Calculations on the (110) face of WMoSi4 (Cmme, No. 67) (slab thickness = 3.9 Å) with GGA-PBE yield a mean distance to the nearest neighbour of 2.400 Å, a distance between the film's outermost nuclei of 3.826 Å and a shortest distance between two atoms of 2.342 Å.
With GGA-PBEsol, we obtain for tin (P6_3/mmc, No. 194) a lattice constant a of 4.618 Å and a lattice constant c of 15.11 Å.